Calculations on NaMn3(HPO4)2(PO4) [C2/c, #15] with r²SCAN+U shifted to the HSE06 gap yield a n(0) of 1.66, a clamped-ion dielectric permittivity ε(∞) of 2.74, an optical constant n at 589 nm of 1.67, a static electronic birefringence of 0.038, a Δn(589 nm) of 0.039 and an Abbe number (νd) of 67.
With r²SCAN shifted to the HSE06 gap, we obtain for Rb3PaU2O9 [P-3m1, #164] a n(0) of 1.96, a clamped-ion dielectric permittivity ε(∞) of 3.84, an optical constant n at 589 nm of 2.00, a static electronic birefringence of 0.000, a Δn(589 nm) of 0.000 and an Abbe number (νd) of 37.
Calculations on Rb2KTiOF5 [I4mm, #107] with r²SCAN shifted to the HSE06 gap yield a n(0) of 1.52, a clamped-ion dielectric permittivity ε(∞) of 2.31, an optical constant n at 589 nm of 1.53, a static electronic birefringence of 0.110, a Δn(589 nm) of 0.120 and an Abbe number (νd) of 58.
With r²SCAN shifted to the HSE06 gap, we obtain for GaVO4 [Pnc2, #30] a n(0) of 2.44, a clamped-ion dielectric permittivity ε(∞) of 5.97, an optical constant n at 589 nm of 2.59, a static electronic birefringence of 0.269, a Δn(589 nm) of 0.337 and an Abbe number (νd) of 12.
Calculations on parapierrotite (TlSb5S8) with r²SCAN+rVV10 shifted to the HSE06 gap yield a n(0) of 3.11, a clamped-ion dielectric permittivity ε(∞) of 9.70, an optical constant n at 589 nm of 3.73, a static electronic birefringence of 0.390, a Δn(589 nm) of 0.685 and an absorption threshold for vertical transitions at α = 1 μm⁻¹ of 2.20 eV.
Calculations on LiPb2YTe4 [P2/m, #10] with r²SCAN+rVV10 shifted to the HSE06 gap yield a n(0) of 3.36, a clamped-ion dielectric permittivity ε(∞) of 11.3, an optical constant n at 589 nm of 4.17, a static electronic birefringence of 0.119, a Δn(589 nm) of 0.125 and an absorption threshold for vertical transitions at α = 1 μm⁻¹ of 1.84 eV.
With r²SCAN+rVV10 shifted to the HSE06 gap, we obtain for Rb3Ho2ErTe6 [C2/m, #12] a n(0) of 2.46, a clamped-ion dielectric permittivity ε(∞) of 6.08, an optical constant n at 589 nm of 2.73, a static electronic birefringence of 0.146, a Δn(589 nm) of 0.257 and an absorption threshold for vertical transitions at α = 1 μm⁻¹ of 2.96 eV.
With r²SCAN+rVV10 shifted to the HSE06 gap, we obtain for RbTlAgCl3 [P21/m, #11] a n(0) of 1.83, a clamped-ion dielectric permittivity ε(∞) of 3.35, an optical constant n at 589 nm of 1.88, a static electronic birefringence of 0.022, a Δn(589 nm) of 0.032 and an Abbe number (νd) of 22.
Calculations on BiAuOTe [P4/nmm] with r²SCAN shifted to the HSE06 gap with spin–orbit coupling yield a n(0) of 4.75, a clamped-ion dielectric permittivity ε(∞) of 22.6, an optical constant n at 589 nm of 4.06, a static electronic birefringence of 0.299, a Δn(589 nm) of 0.690 and an absorption threshold for vertical transitions at α = 1 μm⁻¹ of 0.58 eV.
With r²SCAN+U shifted to the HSE06 gap, we obtain for ZnNiP2O7 [P-1, #2] a n(0) of 1.70, a clamped-ion dielectric permittivity ε(∞) of 2.91, an optical constant n at 589 nm of 1.72, a static electronic birefringence of 0.040, a Δn(589 nm) of 0.042 and an Abbe number (νd) of 65.
Calculations on TmYH2Br4 [P-6m2, #187] with r²SCAN+rVV10 shifted to the HSE06 gap yield a n(0) of 2.08, a clamped-ion dielectric permittivity ε(∞) of 4.34, an optical constant n at 589 nm of 2.14, a static electronic birefringence of 0.066, a Δn(589 nm) of 0.079 and an Abbe number (νd) of 26.
Calculations on SmCuOTe [P4/nmm, #129] with r²SCAN shifted to the HSE06 gap yield a n(0) of 2.79, a clamped-ion dielectric permittivity ε(∞) of 7.79, an optical constant n at 589 nm of 3.05, a static electronic birefringence of 0.054, a Δn(589 nm) of 0.087 and an absorption threshold for vertical transitions at α = 1 μm⁻¹ of 2.78 eV.
With r²SCAN shifted to the HSE06 gap, we obtain for Al5C3N [P63mc] a n(0) of 2.48, a clamped-ion dielectric permittivity ε(∞) of 6.15, an optical constant n at 589 nm of 2.59, a static electronic birefringence of 0.154, a Δn(589 nm) of 0.184 and an absorption threshold for vertical transitions at α = 1 μm⁻¹ of 3.17 eV.
Calculations on Ba3ZnPtO6 [R-3c] with r²SCAN shifted to the HSE06 gap yield a n(0) of 2.11, a clamped-ion dielectric permittivity ε(∞) of 4.45, an optical constant n at 589 nm of 2.16, a static electronic birefringence of 0.091, a Δn(589 nm) of 0.103 and an Abbe number (νd) of 29.
Calculations on C9H7BrCl3N3 [P21, #4] with r²SCAN+rVV10 shifted to the HSE06 gap yield a n(0) of 1.83, a clamped-ion dielectric permittivity ε(∞) of 3.34, an optical constant n at 589 nm of 1.88, a static electronic birefringence of 0.333, a Δn(589 nm) of 0.393 and an Abbe number (νd) of 18.
Calculations on Ca3USc2As6 [C2/m] with r²SCAN shifted to the HSE06 gap yield a n(0) of 3.49, a clamped-ion dielectric permittivity ε(∞) of 12.2, an optical constant n at 589 nm of 4.69, a static electronic birefringence of 0.333, a Δn(589 nm) of 0.697 and an absorption threshold for vertical transitions at α = 1 μm⁻¹ of 1.50 eV.
Calculations on Ra3CaAm2O9 [P-3m1] with r²SCAN shifted to the HSE06 gap yield a n(0) of 2.13, a clamped-ion dielectric permittivity ε(∞) of 4.54, an optical constant n at 589 nm of 2.21, a static electronic birefringence of 0.001, a Δn(589 nm) of 0.005 and an Abbe number (νd) of 17.
With r²SCAN shifted to the HSE06 gap, we obtain for CsPO3 [P21/c, #14] a n(0) of 1.57, a clamped-ion dielectric permittivity ε(∞) of 2.47, an optical constant n at 589 nm of 1.58, a static electronic birefringence of 0.021, a Δn(589 nm) of 0.022 and an Abbe number (νd) of 76.
With r²SCAN+U shifted to the HSE06 gap, we obtain for Li5CrBr4Cl4 [Cmmm, #65] a n(0) of 1.86, a clamped-ion dielectric permittivity ε(∞) of 3.44, an optical constant n at 589 nm of 1.91, a static electronic birefringence of 0.056, a Δn(589 nm) of 0.079 and an Abbe number (νd) of 19.
With r²SCAN+rVV10 shifted to the HSE06 gap, we obtain for C12H11FeNO5S [P-1, #2] a n(0) of 1.85, a clamped-ion dielectric permittivity ε(∞) of 3.42, an optical constant n at 589 nm of 1.91, a static electronic birefringence of 0.147, a Δn(589 nm) of 0.166 and an Abbe number (νd) of 20.
Calculations on C6H3Br3O2 [P212121, #19] with r²SCAN+rVV10 shifted to the HSE06 gap yield a n(0) of 1.88, a clamped-ion dielectric permittivity ε(∞) of 3.54, an optical constant n at 589 nm of 1.93, a static electronic birefringence of 0.310, a Δn(589 nm) of 0.347 and an Abbe number (νd) of 23.
Calculations on C9H7IN2O [P-1, #2] with r²SCAN+rVV10 shifted to the HSE06 gap yield a n(0) of 1.86, a clamped-ion dielectric permittivity ε(∞) of 3.44, an optical constant n at 589 nm of 1.92, a static electronic birefringence of 0.491, a Δn(589 nm) of 0.558 and an Abbe number (νd) of 16.
With r²SCAN shifted to the HSE06 gap, we obtain for CsNpV2O8 [C2/m, #12] a n(0) of 1.89, a clamped-ion dielectric permittivity ε(∞) of 3.57, an optical constant n at 589 nm of 1.97, a static electronic birefringence of 0.029, a Δn(589 nm) of 0.059 and an absorption threshold for vertical transitions at α = 1 μm⁻¹ of 2.61 eV.
Calculations on Th(NO3)2(OH)2·2H2O [C2/c, #15] with r²SCAN+rVV10 shifted to the HSE06 gap yield a n(0) of 1.70, a clamped-ion dielectric permittivity ε(∞) of 2.89, an optical constant n at 589 nm of 1.72, a static electronic birefringence of 0.186, a Δn(589 nm) of 0.197 and an Abbe number (νd) of 46.